Simulation summary

PBEsol run on K2S in Fm-3m, at 6 GPa finished: isotropic shear modulus μ (Hill approximation) = 8.31 GPa, Young's modulus (Voigt–Reuss–Hill average) = 23.46 GPa, elastic stiffness c11 = 57.66 GPa, elastic stiffness c12 = 38.14 GPa, elastic stiffness c44 = 7.45 GPa
LDA run on CsCl-type CsI in Pm-3m finished: B_0 = 17 GPa [experiment: bulk modulus = 12.5 GPa (CsCl type, 300 K, adiabatic, from measured single-crystal constants, ultrasonic pulse)]
PBE+D3(BJ)+SOC run on zinc-blende CdTe in F-43m, +2.4% biaxial strain in the (001) plane finished: direction-averaged hole mass m_h (harmonic mean) = 0.078 mₑ [experiment: unstrained CdTe (zincblende, F-43m): hole mass = 0.66 m_e (77 K)]
PBEsol run on WC-type zirconium monosulfide in P-6m2 (remark: without LO-TO splitting) finished: highest Γ-point phonon frequency = 330 cm^-1